formula	space group	system	functional	remark	result	experiment
SrCa2I6	P-6	-	r2SCAN meta-GGA	doubtful	hole conductivity effective mass (directional harmonic mean) 0.986 m_0	-
15R-zinc sulphide	R3m	uniaxial [11-20] strain of +3.6%	GW (G₀W₀@r2SCAN)	-	calculated min. direct gap 3.449 eV	unstrained ZnS (sphalerite, F-43m): band gap = 3.6 eV (at Γ)
Cu3VS3Se	R3m	-	MACE-MPA-0 (machine-learned potential)	-	G_Hill 26.05 GPa; Hill Young's modulus E_H 64.47 GPa; elastic tensor component C11 71.63 GPa; elastic tensor component C12 21.09 GPa; elastic tensor component C13 27.48 GPa; elastic tensor component C33 73.88 GPa	-
NaAgCdPbO4	I-4	-	HSE06 hybrid DFT	doubtful	calculated bandgap 1.1 eV	-